formula, space group, method, result
ScMoSbO6, P-1, r2SCAN+rVV10, theoretical band gap 2.57 eV
CaMgZr2N4, R-3m, HSE06 hybrid DFT, theoretical band gap 1.69 eV
NpBN, Cmcm, r2SCAN meta-GGA, volume 12.3 Å³/atom
CdFe2S4, P-3m1, r2SCAN meta-GGA, bulk modulus 31 GPa